Simulation summary

formula & symmetry & functional & remark & formation energy referenced to the F-43m phases of ZnS and ZnSe [meV per atom] \\
\hline
ordered ZnSe0.25S0.75 & P-43m & WC & doubtful: it includes the strain energy of another functional's geometry & 7.565 \\
ordered ZnSe0.75S0.25 & P-43m & revPBE & doubtful: it includes the strain energy of another functional's geometry & 7.247 \\